## β-ZrF4 (100) surface, reaction Zr* + 4 F* + CH3OH(g) → Zr vacancy + ZrF3(OCH3)(g) + HF(g) at a top Zr atom (originally bonded to 6 F), surface unit cell of 1.54 nm²
rev-vdW-DF2//r2SCAN+rVV10 results
remark: r2SCAN+rVV10 missed its lab check on which materials etch
overall reaction energy per atom removed: 2.91 eV

## bulk HfF4 (space group C2/c), etch reaction HfF4(s) + HCOOH(g) → HfF3(HCOO)(g) + HF(g)
RPBE//r2SCAN+rVV10 results
remark: only r2SCAN+rVV10 has a lab check's verdict
overall reaction energy per atom removed: 0.89 eV

## HfF4 bulk (space group C2/c), etch reaction HfF4(s) + 2 PMe3(g) → HfF4(PMe3)2(g)
rev-vdW-DF2//r2SCAN+rVV10 results
remark: only r2SCAN+rVV10 has a lab check's verdict
overall reaction energy per atom removed: 0.47 eV

## AlF3 in amorphous form, reaction Al* + 3 F* + SiBr4(g) → Al vacancy + AlF2Br(g) + SiFBr3(g) at a top Al atom (originally bonded to 5 F), surface unit cell of 1.39 nm²
rev-vdW-DF2//r2SCAN+rVV10 results
remark: r2SCAN+rVV10 missed its lab check on which materials etch; one site of one small amorphous model
overall reaction energy per atom removed: 3.45 eV

## amorphous Al2O3 with 7.2×10¹⁴ F atoms/cm², reaction Al* + 3 F* + 3 Sn(acac)2(g) → Al vacancy + Al(acac)3(g) + 3 SnF(acac)(g) at a top Al atom (originally bonded to 2 O and 2 F), surface unit cell of 1.11 nm²
r2SCAN+rVV10 results
remark: this method missed its lab check on which materials etch; one patch of a glass that a learned potential made; the surface is metastable, as it has a lower form
overall reaction energy per atom removed: 1.42 eV

## GaF3(01-12) surface at its five-coordinated site, reaction Ga* + 3 F* + 2 H(Me2amd)(g) → Ga vacancy + GaF(Me2amd)2(g) + 2 HF(g) (Me2amd = N,N'-dimethylacetamidinate) at a top Ga atom (originally bonded to 5 F), surface unit cell of 2.01 nm²
ωB97M-V//r2SCAN+rVV10 results
remark: r2SCAN+rVV10 missed its lab check on which materials etch
overall reaction energy per atom removed: 4.10 eV

## hexacoordinate site on the (100) face of ScF3, reaction Sc* + 3 F* + CH4(g) → Sc vacancy + ScF2(CH3)(g) + HF(g) at a top Sc atom (originally bonded to 6 F), surface unit cell of 1.62 nm²
r2SCAN+rVV10 results
remark: this method missed its lab check on which materials etch; includes a rearrangement of the surface; the vacancy's form may be peculiar to r2SCAN+rVV10
overall reaction energy per atom removed: 7.23 eV

## amorphous HfO2 with 6.7×10¹⁴ F atoms/cm², reaction Hf* + 4 F* + 2 C2H6(g) → Hf vacancy + HfF2(C2H5)2(g) + 2 HF(g) at a top Hf atom (originally bonded to 5 F and 1 O), surface unit cell of 1.19 nm²
ωB97M-V//r2SCAN+rVV10 results
remark: r2SCAN+rVV10 missed its lab check on which materials etch; one patch of a glass that a learned potential made; the surface is metastable, as it has a lower form
overall reaction energy per atom removed: 9.23 eV